Simulation summary

Q: What does HSE12s give for Sc6CrTe2 (P-62m)?
A: The average DOS within approximately ±0.4 eV of the Fermi level is 0.660 states/eV per atom.

Task: estimate the LDA result for SnSi5 (Cmc21).
Answer: average DOS within approximately ±0.4 eV of the Fermi level 0.075 states/eV per atom

Task: estimate the HSE06 result for an atomically thin sheet of TaMn2S6 (C2/m, #12) (1L) (remark: doubtful: it includes the strain energy of another functional's geometry).
Answer: formation energy per atom -0.74 eV atom⁻¹

Q: What does PBEsol give for the (10-10) surface of MgZn2F6 (P-31m) (17.7 Å film)?
A: The electron affinity is 3.40 eV.